Computed values

Formula, Theory, Result
wurtzite BeS, HSE06, calculated E_g^dir 6.22 eV
ThCr2Si2-type Co2ScSi2, PBEsol, calculated density 5.49 g/cc; E_compound − E_competing phases -22 meV/atom; DOS at E_F 0.51 per eV per atom